Simulation summary

Q: What does r²SCAN+rVV10 give for amorphous hafnium zirconium oxide (Hf0.88Zr0.12O2) (remark: a learned potential made the glass; this method failed its lab check; its conductivities tend to be low)?
A: The Allen-Feldman thermal conductivity (100 K) is 0.427 W/(m K), the Allen-Feldman thermal conductivity (150 K) is 0.596 W/(m K), the Allen-Feldman thermal conductivity (200 K) is 0.724 W/(m K), the Allen-Feldman thermal conductivity (250 K) is 0.818 W/(m K), the Allen-Feldman thermal conductivity (400 K) is 0.970 W/(m K) and the Allen-Feldman thermal conductivity (500 K) is 1.02 W/(m K).

Task: estimate the r²SCAN+rVV10 result for amorphous Si54Al31P15 oxide (remark: a learned potential made the glass; this method failed its lab check; its conductivities tend to be low).
Answer: Allen-Feldman thermal conductivity (600 K) 1.09 W/(m K)

Q: What does r²SCAN+rVV10 give for amorphous hafnium yttrium lanthanum oxynitride (Hf0.76Y0.18La0.06O1.276N0.403) (remark: a learned potential made the glass; this method failed its lab check; its conductivities tend to be low)?
A: The Allen-Feldman thermal conductivity (600 K) is 0.917 W/(m K).

Q: What does r²SCAN+rVV10 give for amorphous B0.5Y0.32Al0.18Ox (remark: a learned potential made the glass; this method failed its lab check; its conductivities tend to be low)?
A: The Allen-Feldman thermal conductivity (600 K) is 0.822 W/(m K).

Task: estimate the r²SCAN+rVV10 result for amorphous S0.43Te0.43As0.07Ge0.07 (remark: a learned potential made the glass; this method failed its lab check; its conductivities tend to be low).
Answer: Allen-Feldman thermal conductivity (600 K) 0.141 W/(m K)

Task: estimate the r²SCAN+rVV10 result for amorphous Y0.49Zr0.3Hf0.21O1.75 (remark: a learned potential made the glass; this method failed its lab check; its conductivities tend to be low).
Answer: Allen-Feldman thermal conductivity (600 K) 1.04 W/(m K)

Q: What does r²SCAN+rVV10 give for amorphous Se0.72Ge0.19S0.09 (remark: a learned potential made the glass; this method failed its lab check; its conductivities tend to be low)?
A: The Allen-Feldman thermal conductivity (600 K) is 0.136 W/(m K).

Q: What does r²SCAN+rVV10 give for amorphous hafnium aluminum silicon zirconium oxynitride (Hf0.76Al0.14Si0.05Zr0.05O1.11N0.547) (remark: a learned potential made the glass; this method failed its lab check; its conductivities tend to be low)?
A: The Allen-Feldman thermal conductivity (100 K) is 0.379 W/(m K), the Allen-Feldman thermal conductivity (150 K) is 0.526 W/(m K), the Allen-Feldman thermal conductivity (200 K) is 0.643 W/(m K), the Allen-Feldman thermal conductivity (250 K) is 0.732 W/(m K), the Allen-Feldman thermal conductivity (400 K) is 0.882 W/(m K) and the Allen-Feldman thermal conductivity (500 K) is 0.929 W/(m K).

Q: What does r²SCAN+rVV10 give for amorphous Si oxynitride with 40% N (remark: a learned potential made the glass; this method failed its lab check; its conductivities tend to be low)?
A: The Allen-Feldman thermal conductivity (100 K) is 0.463 W/(m K), the Allen-Feldman thermal conductivity (150 K) is 0.711 W/(m K), the Allen-Feldman thermal conductivity (200 K) is 0.898 W/(m K), the Allen-Feldman thermal conductivity (250 K) is 1.04 W/(m K), the Allen-Feldman thermal conductivity (400 K) is 1.29 W/(m K) and the Allen-Feldman thermal conductivity (500 K) is 1.38 W/(m K).

Q: What does r²SCAN+rVV10 give for amorphous silicon yttrium magnesium aluminum oxynitride (Si0.52Y0.21Mg0.17Al0.1O1.218N0.305) (remark: a learned potential made the glass; this method failed its lab check; its conductivities tend to be low)?
A: The Allen-Feldman thermal conductivity (600 K) is 1.15 W/(m K).

Task: estimate the r²SCAN+rVV10 result for amorphous hafnium zirconium yttrium oxynitride (Hf0.76Zr0.17Y0.07O0.843N0.748) (remark: a learned potential made the glass; this method failed its lab check; its conductivities tend to be low).
Answer: Allen-Feldman thermal conductivity (100 K) 0.411 W/(m K), Allen-Feldman thermal conductivity (150 K) 0.558 W/(m K), Allen-Feldman thermal conductivity (200 K) 0.671 W/(m K), Allen-Feldman thermal conductivity (250 K) 0.755 W/(m K), Allen-Feldman thermal conductivity (400 K) 0.891 W/(m K) and Allen-Feldman thermal conductivity (500 K) 0.933 W/(m K)

Task: estimate the r²SCAN+rVV10 result for amorphous hafnium lanthanum oxynitride (Hf0.61La0.39O0.921N0.589) (remark: a learned potential made the glass; this method failed its lab check; its conductivities tend to be low).
Answer: Allen-Feldman thermal conductivity (100 K) 0.411 W/(m K), Allen-Feldman thermal conductivity (150 K) 0.538 W/(m K), Allen-Feldman thermal conductivity (200 K) 0.632 W/(m K), Allen-Feldman thermal conductivity (250 K) 0.697 W/(m K), Allen-Feldman thermal conductivity (400 K) 0.800 W/(m K) and Allen-Feldman thermal conductivity (500 K) 0.832 W/(m K)

Task: estimate the r²SCAN+rVV10 result for amorphous zinc indium tin oxide (In/(Zn+In+Sn) = 0.34, Sn/(Zn+In+Sn) = 0.21) (remark: a learned potential made the glass; this method failed its lab check; its conductivities tend to be low).
Answer: Allen-Feldman thermal conductivity (100 K) 0.459 W/(m K), Allen-Feldman thermal conductivity (150 K) 0.599 W/(m K), Allen-Feldman thermal conductivity (200 K) 0.695 W/(m K), Allen-Feldman thermal conductivity (250 K) 0.760 W/(m K), Allen-Feldman thermal conductivity (400 K) 0.858 W/(m K) and Allen-Feldman thermal conductivity (500 K) 0.887 W/(m K)

Task: estimate the r²SCAN+rVV10 result for amorphous B61C21N18 at 2.033 g/cm³ (remark: a learned potential made the glass; this method failed its lab check; its conductivities tend to be low).
Answer: Allen-Feldman thermal conductivity (600 K) 2.03 W/(m K)

Task: estimate the r²SCAN+rVV10 result for amorphous Ge17Ag10S73 (remark: a learned potential made the glass; this method failed its lab check; its conductivities tend to be low).
Answer: Allen-Feldman thermal conductivity (600 K) 0.202 W/(m K)

Q: What does r²SCAN+rVV10 give for amorphous Si55Ca37Ti8 oxide (remark: a learned potential made the glass; this method failed its lab check; its conductivities tend to be low)?
A: The Allen-Feldman thermal conductivity (100 K) is 0.441 W/(m K), the Allen-Feldman thermal conductivity (150 K) is 0.595 W/(m K), the Allen-Feldman thermal conductivity (200 K) is 0.694 W/(m K), the Allen-Feldman thermal conductivity (250 K) is 0.762 W/(m K), the Allen-Feldman thermal conductivity (400 K) is 0.877 W/(m K) and the Allen-Feldman thermal conductivity (500 K) is 0.918 W/(m K).